DFT results

Task: estimate the r2SCAN meta-GGA result for ZrGe [No. 62].
Answer: formation energy from the elements -0.88 eV/atom

Task: estimate the r2SCAN meta-GGA result for NaAgPdSe<sub>2</sub> [No. 36].
Answer: formation energy from the elements -0.59 eV/atom